Computed values

| Formula | Case | Method | Remark | Result |
|---|---|---|---|---|
| one F atom replacing one O atom in amorphous In-Zn oxide (In:Zn atomic ratio 1:5) | O site with Zn–O = 1.98 Å and In–O = 2.09, 2.10 Å before defect formation, E_F = E_CBM, chemical potentials from ½F2 and ½O2 | HSE | a learned potential made the glass; not checked against measurements; one site in one model | formation energy (charge +1) -1.64 eV |
| V_O defect in the interface region of Al2O3 on GaN(0001) | 1.1 Å deep in a-Al2O3 on N-face GaN (000-1), interface 2, 3 Al neighbours, Fermi level at the GaN valence-band maximum, chemical potential from the O2 molecule | r²SCAN | one site in one model; a nearby site is lower; a lower state of another sort isn't counted; a lower structure may be missing; not checked against measurements | formation energy (charge +2) 4.63 eV |
| Ni(CH2CHCH2)Cp adsorbed on Ni/Si-terminated NiSi(111) precovered with 2.6 Si per nm² | 1.16 nm² cell | rev-vdW-DF2 | this method missed its lab check on clean surfaces | formation energy (against Ni(CH2CHCH2)Cp(g)) -1.70 eV; change in adsorption energy from the clean surface (positive if weaker) 0.22 eV |
| NH-precovered Rh(111) (4.0 NH per nm²) with adsorbed NH2 | periodic surface cell of 1.01 square nanometres | rev-vdW-DF2 | this method missed its lab check on clean surfaces | formation energy (against NH3(g) and H2(g)) -0.24 eV; change in adsorption energy from the clean surface (positive if weaker) 0.24 eV |